Calculations on chemisorbed O on 1 ML of Pt on Os-covered Re(0001) strained by +2.2% with the mean of r2SCAN and BEEF-vdW yield an O chemisorption energy at 1/4 ML of -0.824 eV, an adsorption energy E_ads of the O added between 1/4 and 1/2 ML of -0.448 eV, an incremental adsorption energy of O from 1/2 to 1 ML coverage of 0.474 eV, a perpendicular O–substrate stretch at θ = 1/4 ML of 427 cm⁻¹ and a surface–subsurface layer swap energy with adsorbed O of -0.072 eV atom⁻¹.
With the mean of r2SCAN and BEEF-vdW, we obtain for chemisorbed O on 1 ML of Pt on Os-covered Ir(111) strained by +5.5% an O chemisorption energy at 1/4 ML of -0.948 eV, an adsorption energy E_ads of the O added between 1/4 and 1/2 ML of -0.621 eV, an incremental adsorption energy of O from 1/2 to 1 ML coverage of 0.448 eV, a perpendicular O–substrate stretch at θ = 1/4 ML of 381 cm⁻¹ and a surface–subsurface layer swap energy with adsorbed O of -0.059 eV atom⁻¹.
With BEEF-vdW (VASP), we obtain for chemisorbed oxygen on Ni(111) with +2% lattice strain an O chemisorption energy at 1/4 ML of -2.25 eV, an adsorption energy E_ads of the O added between 1/4 and 1/2 ML of -1.34 eV, an incremental adsorption energy of O from 1/2 to 1 ML coverage of 0.0145 eV, a ΔΦ at 1/4 ML of 0.78 eV and a perpendicular O–substrate stretch at θ = 1/4 ML of 463 cm⁻¹.
Calculations on the copper (111) surface with adsorbed O atoms with BEEF-vdW (Quantum ESPRESSO, free layers: 2, k points: 12, layers: 4) yield an O chemisorption energy at 1/4 ML of -1.43 eV, an adsorption energy E_ads of the O added between 1/4 and 1/2 ML of -0.172 eV and a ΔΦ at 1/4 ML of 1.03 eV.
With BEEF-vdW (Quantum ESPRESSO), we obtain for oxygen chemisorbed on a one-atom-thick technetium overlayer on the (110) face of tungsten an O chemisorption energy at 1/4 ML of -3.56 eV, an adsorption energy E_ads of the O added between 1/4 and 1/2 ML of -3.10 eV, an incremental adsorption energy of O from 1/2 to 1 ML coverage of -2.55 eV, a ΔΦ at 1/4 ML of 0.52 eV and a perpendicular O–substrate stretch at θ = 1/4 ML of 484 cm⁻¹.
Calculations on oxygen on a monolayer of Pd on Ir on Pt(111) at +2.5% strain with PET-MAD (a learned potential) yield an O chemisorption energy at 1/4 ML of -2.27 eV, an adsorption energy E_ads of the O added between 1/4 and 1/2 ML of -1.69 eV, an incremental adsorption energy of O from 1/2 to 1 ML coverage of -0.618 eV and a perpendicular O–substrate stretch at θ = 1/4 ML of 430 cm⁻¹.
With PET-MAD (a learned potential), we obtain for oxygen chemisorbed on a one-atom-thick molybdenum overlayer on the (110) face of niobium an O chemisorption energy at 1/4 ML of -5.32 eV, an adsorption energy E_ads of the O added between 1/4 and 1/2 ML of -4.90 eV, an incremental adsorption energy of O from 1/2 to 1 ML coverage of -4.28 eV and a perpendicular O–substrate stretch at θ = 1/4 ML of 427 cm⁻¹.
Calculations on oxygen on Ir(111) at -4.8% strain with BEEF-vdW (Quantum ESPRESSO) yield an O chemisorption energy at 1/4 ML of -1.36 eV, an adsorption energy E_ads of the O added between 1/4 and 1/2 ML of -0.832 eV, a ΔΦ at 1/4 ML of 0.53 eV and a perpendicular O–substrate stretch at θ = 1/4 ML of 512 cm⁻¹.
Calculations on oxygen on Pb(111) at +3% strain with BEEF-vdW (Quantum ESPRESSO) yield an O chemisorption energy at 1/4 ML of -1.55 eV, a ΔΦ at 1/4 ML of -0.15 eV and a perpendicular O–substrate stretch at θ = 1/4 ML of 78.8 cm⁻¹.
With PET-MAD (a learned potential), we obtain for chemisorbed oxygen on Pd(111) with +0.6% lattice strain an O chemisorption energy at 1/4 ML of -2.28 eV, an adsorption energy E_ads of the O added between 1/4 and 1/2 ML of -1.63 eV, an incremental adsorption energy of O from 1/2 to 1 ML coverage of -0.249 eV and a perpendicular O–substrate stretch at θ = 1/4 ML of 460 cm⁻¹.
Calculations on chemisorbed oxygen on Rh(111) with -3.5% lattice strain with the mean of r2SCAN and BEEF-vdW yield an O chemisorption energy at 1/4 ML of -1.87 eV, an adsorption energy E_ads of the O added between 1/4 and 1/2 ML of -1.36 eV, an incremental adsorption energy of O from 1/2 to 1 ML coverage of 0.0328 eV, a ΔΦ at 1/4 ML of 0.73 eV, a perpendicular O–substrate stretch at θ = 1/4 ML of 515 cm⁻¹ and a surface–subsurface layer swap energy with adsorbed O of 0.00 eV atom⁻¹.
With BEEF-vdW (VASP), we obtain for oxygen chemisorbed on a one-atom-thick molybdenum overlayer on the (0001) face of rhenium an O chemisorption energy at 1/4 ML of -3.89 eV and a perpendicular O–substrate stretch at θ = 1/4 ML of 490 cm⁻¹.
Calculations on oxygen adsorbed on a single atomic layer of aluminum over ruthenium on osmium (0001) with PET-MAD (a learned potential) yield an O chemisorption energy at 1/4 ML of -5.20 eV, an adsorption energy E_ads of the O added between 1/4 and 1/2 ML of -5.25 eV, an incremental adsorption energy of O from 1/2 to 1 ML coverage of -5.95 eV and a perpendicular O–substrate stretch at θ = 1/4 ML of 411 cm⁻¹.
Calculations on oxygen adsorbed on +4%-strained Os(0001) with a subsurface Pt layer with PET-MAD (a learned potential) yield an O chemisorption energy at 1/4 ML of -4.57 eV, an adsorption energy E_ads of the O added between 1/4 and 1/2 ML of -3.78 eV, an incremental adsorption energy of O from 1/2 to 1 ML coverage of -2.93 eV and a perpendicular O–substrate stretch at θ = 1/4 ML of 402 cm⁻¹.
Calculations on oxygen on a monolayer of Ir on Ag(111) at +3% strain with BEEF-vdW (Quantum ESPRESSO) yield an O chemisorption energy at 1/4 ML of -3.53 eV, an adsorption energy E_ads of the O added between 1/4 and 1/2 ML of -2.02 eV, an incremental adsorption energy of O from 1/2 to 1 ML coverage of -1.61 eV, a ΔΦ at 1/4 ML of -0.27 eV and a perpendicular O–substrate stretch at θ = 1/4 ML of 271 cm⁻¹.
Calculations on chemisorbed O on 1 ML of Al on Ir-covered Re(0001) strained by +6% with PET-MAD (a learned potential) yield an O chemisorption energy at 1/4 ML of -5.09 eV, an adsorption energy E_ads of the O added between 1/4 and 1/2 ML of -5.89 eV, an incremental adsorption energy of O from 1/2 to 1 ML coverage of -6.60 eV and a perpendicular O–substrate stretch at θ = 1/4 ML of 451 cm⁻¹.
Calculations on oxygen adsorbed on +3%-strained Ru(0001) with a subsurface Pd layer with PET-MAD (a learned potential) yield an O chemisorption energy at 1/4 ML of -4.28 eV, an adsorption energy E_ads of the O added between 1/4 and 1/2 ML of -3.73 eV, an incremental adsorption energy of O from 1/2 to 1 ML coverage of -2.86 eV and a perpendicular O–substrate stretch at θ = 1/4 ML of 487 cm⁻¹.
With the mean of r2SCAN and BEEF-vdW, we obtain for oxygen on a monolayer of W on Mo(110) an O chemisorption energy at 1/4 ML of -4.09 eV, an adsorption energy E_ads of the O added between 1/4 and 1/2 ML of -4.02 eV, an incremental adsorption energy of O from 1/2 to 1 ML coverage of -3.52 eV, a ΔΦ at 1/4 ML of -0.08 eV, a perpendicular O–substrate stretch at θ = 1/4 ML of 506 cm⁻¹ and a surface–subsurface layer swap energy with adsorbed O of -0.12 eV atom⁻¹.
Calculations on the platinum (111) surface with adsorbed O atoms with the mean of r2SCAN and BEEF-vdW yield an O chemisorption energy at 1/4 ML of -1.06 eV, an adsorption energy E_ads of the O added between 1/4 and 1/2 ML of -0.527 eV, an incremental adsorption energy of O from 1/2 to 1 ML coverage of 0.598 eV, a perpendicular O–substrate stretch at θ = 1/4 ML of 461 cm⁻¹ and a surface–subsurface layer swap energy with adsorbed O of 0.00 eV atom⁻¹.
With BEEF-vdW (VASP), we obtain for the niobium (110) surface with adsorbed O atoms an O chemisorption energy at 1/4 ML of -4.72 eV, a ΔΦ at 1/4 ML of -0.0043 eV and a perpendicular O–substrate stretch at θ = 1/4 ML of 463 cm⁻¹.
With the mean of r2SCAN and BEEF-vdW, we obtain for O_ads on Ag(111) covered with one monolayer of Os (strain = -3%) an O chemisorption energy at 1/4 ML of -3.49 eV, an adsorption energy E_ads of the O added between 1/4 and 1/2 ML of -3.18 eV, an incremental adsorption energy of O from 1/2 to 1 ML coverage of -2.04 eV, a ΔΦ at 1/4 ML of -0.27 eV, a perpendicular O–substrate stretch at θ = 1/4 ML of 373 cm⁻¹ and a surface–subsurface layer swap energy with adsorbed O of 1.2 eV atom⁻¹.
With the mean of r2SCAN and BEEF-vdW, we obtain for oxygen on a monolayer of Fe on Ni(111) an O chemisorption energy at 1/4 ML of -3.15 eV, an adsorption energy E_ads of the O added between 1/4 and 1/2 ML of -2.03 eV, an incremental adsorption energy of O from 1/2 to 1 ML coverage of -1.20 eV, a ΔΦ at 1/4 ML of 0.54 eV, a perpendicular O–substrate stretch at θ = 1/4 ML of 532 cm⁻¹ and a surface–subsurface layer swap energy with adsorbed O of 0.25 eV atom⁻¹.
With PET-MAD (a learned potential), we obtain for O on Pb/Pb/Sc(0001) (ε = +3%) an O chemisorption energy at 1/4 ML of -2.32 eV, an adsorption energy E_ads of the O added between 1/4 and 1/2 ML of -2.61 eV, an incremental adsorption energy of O from 1/2 to 1 ML coverage of -2.78 eV and a perpendicular O–substrate stretch at θ = 1/4 ML of 320 cm⁻¹.
With PET-MAD (a learned potential), we obtain for the O-covered Re–Co–Re(0001) surface an O chemisorption energy at 1/4 ML of -4.80 eV, an adsorption energy E_ads of the O added between 1/4 and 1/2 ML of -4.66 eV, an incremental adsorption energy of O from 1/2 to 1 ML coverage of -3.89 eV and a perpendicular O–substrate stretch at θ = 1/4 ML of 546 cm⁻¹.